First-principles data

At the DFT-r2SCAN level, a Zn atom (bonded to 3 O; to 4 O without the defect; 1.65 Å from the defect) at an O vacancy (charge 0; the missing O was bonded to 1 Ga and 2 Zn; nearest metals Zn at 1.6 Å, Zn at 1.6 Å, Ga at 1.6 Å, Zn at 3.2 Å and Zn at 3.4 Å) in amorphous Ga-Zn-O with Ga:Zn = 1:5 (remark: not checked against measurements; a learned potential made the glass; with the core hole its sign may differ) shows an initial-state contribution to the Zn 1s binding energy shift from the average over Zn atoms in the defect-free film of 1.04 eV and an initial-state Zn 1s core-level binding energy shift relative to the same atom in the defect-free structure of 0.59 eV.
According to DFT-r2SCAN, a Zn atom (bonded to 4 O; 3.95 Å from the defect) at an O vacancy (charge +2; the missing O was bonded to 1 Ga and 2 Zn; nearest metals Zn at 1.7 Å, Ga at 2.6 Å, Zn at 3.1 Å, Zn at 3.2 Å and Ga at 3.3 Å) in amorphous Ga-Zn-O with Ga:Zn = 1:2 (remark: not checked against measurements; a learned potential made the glass; without the cell's charged background, about 0.2 eV higher per unit of positive charge; with the core hole its sign may differ) has an initial-state contribution to the Zn 1s binding energy shift from the average over Zn atoms in the defect-free film of 0.32 eV and an initial-state Zn 1s core-level binding energy shift relative to the same atom in the defect-free structure of 0.29 eV.
According to DFT-r2SCAN, a Zn atom (bonded to 4 O; 3.58 Å from the defect) at an O vacancy with one H 2.8 Å away (charge -1; as H on metal; the missing O was bonded to 3 Ga; the metals nearest to the vacant site are Ga at 1.5 Å, Ga at 1.6 Å, Ga at 2.3 Å, Ga at 2.9 Å and Ga at 3.1 Å) in amorphous Ga-Zn oxide (Ga:Zn = 5:1) (remark: not checked against measurements; a learned potential made the glass; metals trap two of the electrons; without the cell's charged background, about 0.2 eV higher per unit of positive charge; with the core hole its sign may differ) has an initial-state contribution to the Zn 1s binding energy shift from the average over Zn atoms in the defect-free film of -0.20 eV and an initial-state Zn 1s core-level binding energy shift relative to the same atom in the defect-free structure of 0.07 eV.
At the DFT-r2SCAN level, a Zn atom (bonded to 4 O; 3.77 Å from the defect) at an O vacancy (charge +2; the missing O was bonded to 1 Ga and 2 Zn; nearest metals Zn at 2.4 Å, Zn at 2.5 Å, Ga at 3.0 Å, Zn at 3.1 Å and Ga at 3.3 Å) in amorphous In-Ga-Zn-O (In:Ga:Zn = 1:1:2) (remark: not checked against measurements; a learned potential made the glass; without the cell's charged background, about 0.2 eV higher per unit of positive charge; with the core hole its sign may differ) shows an initial-state contribution to the Zn 1s binding energy shift from the average over Zn atoms in the defect-free film of -0.22 eV and an initial-state Zn 1s core-level binding energy shift relative to the same atom in the defect-free structure of -0.16 eV.